Formula	Space group	System	Theory	Remark	Result
CaSi	#63	calcium self-interstitial (Ca(i)), interstitial void site, not a split interstitial, lowest-energy configuration found	RPBE + dilute-defect thermodynamics with r2SCAN vibrations	not checked against measurements	log10 of the equilibrium defect concentration per lattice site at 400 °C in the stoichiometric crystal -27.2; base-10 logarithm of the equilibrium number of defects per lattice site at 400 °C in off-stoichiometric material with 0.2 at.% excess calcium -20.9; base-10 logarithm of the equilibrium number of defects per lattice site at 400 °C in off-stoichiometric material with 0.2 at.% excess silicon -32.4
ZrSi	#63	silicon vacancy defect (Vac(Si))	RPBE + dilute-defect thermodynamics with r2SCAN vibrations	the same calculation in r2SCAN missed its lab check on diffusion in compounds	log10 of the equilibrium defect concentration per lattice site at 400 °C in the stoichiometric crystal -15.2; base-10 logarithm of the equilibrium number of defects per lattice site at 400 °C in off-stoichiometric material with 0.2 at.% excess silicon -23.6; base-10 logarithm of the equilibrium number of defects per lattice site at 400 °C in off-stoichiometric material with 0.2 at.% excess zirconium -2.4
Cu2Al3	#164	aluminum vacancy defect (Vac(Al)), 1-fold Wyckoff position with site symmetry -3m.	RPBE + dilute-defect thermodynamics with r2SCAN vibrations	the same calculation in r2SCAN missed its lab check on diffusion in compounds	log10 of the equilibrium defect concentration per lattice site at 400 °C in the stoichiometric crystal -3.5; base-10 logarithm of the equilibrium number of defects per lattice site at 400 °C in off-stoichiometric material with 0.2 at.% excess aluminum -3.5; base-10 logarithm of the equilibrium number of defects per lattice site at 400 °C in off-stoichiometric material with 0.2 at.% excess copper -3.5
Al3Ta	I4/mmm	Ta on Al's site, site of multiplicity 4 and symmetry -4m2, D022 structure	RPBE + dilute-defect thermodynamics with r2SCAN vibrations	not checked against measurements	log10 of the equilibrium defect concentration per lattice site at 400 °C in the stoichiometric crystal -10.7; base-10 logarithm of the equilibrium number of defects per lattice site at 400 °C in off-stoichiometric material with 0.2 at.% excess aluminum -18.1; base-10 logarithm of the equilibrium number of defects per lattice site at 400 °C in off-stoichiometric material with 0.2 at.% excess tantalum -5.1
W5Si3	#140	silicon vacancy defect (Vac(Si)), 8-fold site with m.2m symmetry	RPBE + dilute-defect thermodynamics with r2SCAN vibrations	the same calculation in r2SCAN missed its lab check on diffusion in compounds	log10 of the equilibrium defect concentration per lattice site at 400 °C in the stoichiometric crystal -11.3; base-10 logarithm of the equilibrium number of defects per lattice site at 400 °C in off-stoichiometric material with 0.2 at.% excess silicon -13.4; base-10 logarithm of the equilibrium number of defects per lattice site at 400 °C in off-stoichiometric material with 0.2 at.% excess tungsten -10.5
PdAl	#198	aluminum self-interstitial (Al(i)), interstitial void site, not a split interstitial, lowest-energy configuration found	r2SCAN + dilute-defect thermodynamics with r2SCAN vibrations	not checked against measurements	log10 of the equilibrium defect concentration per lattice site at 400 °C in the stoichiometric crystal -24.4; base-10 logarithm of the equilibrium number of defects per lattice site at 400 °C in off-stoichiometric material with 0.2 at.% excess aluminum -20.3; base-10 logarithm of the equilibrium number of defects per lattice site at 400 °C in off-stoichiometric material with 0.2 at.% excess palladium -28.5
NbSi2	#180	antisite niobium on the silicon sublattice (Nb(Si))	PBEsol + dilute-defect thermodynamics with r2SCAN vibrations	not checked against measurements	log10 of the equilibrium defect concentration per lattice site at 400 °C in the stoichiometric crystal -23.3; base-10 logarithm of the equilibrium number of defects per lattice site at 400 °C in off-stoichiometric material with 0.2 at.% excess niobium -2.7; base-10 logarithm of the equilibrium number of defects per lattice site at 400 °C in off-stoichiometric material with 0.2 at.% excess silicon -43.1
HfSi	#62	silicon vacancy defect (Vac(Si))	r2SCAN + dilute-defect thermodynamics with r2SCAN vibrations	this method missed its lab check on diffusion in compounds	log10 of the equilibrium defect concentration per lattice site at 400 °C in the stoichiometric crystal -16.4; base-10 logarithm of the equilibrium number of defects per lattice site at 400 °C in off-stoichiometric material with 0.2 at.% excess hafnium -2.4; base-10 logarithm of the equilibrium number of defects per lattice site at 400 °C in off-stoichiometric material with 0.2 at.% excess silicon -27.0
Ru2Al3	I4/mmm	Ru on Al's site, site of multiplicity 2 and symmetry 4/mmm	PBEsol + dilute-defect thermodynamics with r2SCAN vibrations	not checked against measurements; uses lower magnetic states in which it wasn't relaxed	log10 of the equilibrium defect concentration per lattice site at 400 °C in the stoichiometric crystal -14.6; base-10 logarithm of the equilibrium number of defects per lattice site at 400 °C in off-stoichiometric material with 0.2 at.% excess aluminum -26.0; base-10 logarithm of the equilibrium number of defects per lattice site at 400 °C in off-stoichiometric material with 0.2 at.% excess ruthenium -3.3
OsSi	#221	antisite osmium on the silicon sublattice (Os(Si))	r2SCAN + dilute-defect thermodynamics with r2SCAN vibrations	not checked against measurements; uses lower magnetic states in which it wasn't relaxed	log10 of the equilibrium defect concentration per lattice site at 400 °C in the stoichiometric crystal -30.8; base-10 logarithm of the equilibrium number of defects per lattice site at 400 °C in off-stoichiometric material with 0.2 at.% excess osmium -22.6; base-10 logarithm of the equilibrium number of defects per lattice site at 400 °C in off-stoichiometric material with 0.2 at.% excess silicon -39.0
Ti5Si3	P63/mcm	Ti on Si's site paired with interstitial Si, lowest such form found	PBEsol + dilute-defect thermodynamics with r2SCAN vibrations	not checked against measurements	log10 of the equilibrium defect concentration per lattice site at 400 °C in the stoichiometric crystal -16.9; base-10 logarithm of the equilibrium number of defects per lattice site at 400 °C in off-stoichiometric material with 0.2 at.% excess silicon -21.7; base-10 logarithm of the equilibrium number of defects per lattice site at 400 °C in off-stoichiometric material with 0.2 at.% excess titanium -13.9
Al2Lu	#227	aluminum vacancy defect (Vac(Al))	PBEsol + dilute-defect thermodynamics with r2SCAN vibrations	the same calculation in r2SCAN missed its lab check on diffusion in compounds	log10 of the equilibrium defect concentration per lattice site at 400 °C in the stoichiometric crystal -11.2; base-10 logarithm of the equilibrium number of defects per lattice site at 400 °C in off-stoichiometric material with 0.2 at.% excess aluminum -13.7; base-10 logarithm of the equilibrium number of defects per lattice site at 400 °C in off-stoichiometric material with 0.2 at.% excess lutetium -8.8
Ir	#225	vacancy (Vac(Ir))	RPBE + dilute-defect thermodynamics with r2SCAN vibrations	the same calculation in r2SCAN missed its lab check on diffusion in compounds, but not in pure metals	log10 of the equilibrium defect concentration per lattice site at 400 °C -10.4
Al3Ti	#139	aluminum self-interstitial (Al(i)), Al-Al dumbbell on the Al site, approximately along ⟨001⟩, D0_22 structure	PBEsol + dilute-defect thermodynamics with r2SCAN vibrations	not checked against measurements	log10 of the equilibrium defect concentration per lattice site at 400 °C in the stoichiometric crystal -16.6; base-10 logarithm of the equilibrium number of defects per lattice site at 400 °C in off-stoichiometric material with 0.2 at.% excess aluminum -15.0; base-10 logarithm of the equilibrium number of defects per lattice site at 400 °C in off-stoichiometric material with 0.2 at.% excess titanium -18.3
LuSi	#63	Lu_Si antisite paired with an Si interstitial, energetically most favorable configuration among those sampled	PBEsol + dilute-defect thermodynamics with r2SCAN vibrations	not checked against measurements	log10 of the equilibrium defect concentration per lattice site at 400 °C in the stoichiometric crystal -45.5; base-10 logarithm of the equilibrium number of defects per lattice site at 400 °C in off-stoichiometric material with 0.2 at.% excess lutetium -31.6; base-10 logarithm of the equilibrium number of defects per lattice site at 400 °C in off-stoichiometric material with 0.2 at.% excess silicon -52.8
CoSi	P213	Co on Si's site	PBEsol + dilute-defect thermodynamics with r2SCAN vibrations	not checked against measurements; the vibrations' electronic state is unsure	log10 of the equilibrium defect concentration per lattice site at 400 °C in the stoichiometric crystal -9.8; base-10 logarithm of the equilibrium number of defects per lattice site at 400 °C in off-stoichiometric material with 0.2 at.% excess cobalt -2.7; base-10 logarithm of the equilibrium number of defects per lattice site at 400 °C in off-stoichiometric material with 0.2 at.% excess silicon -24.1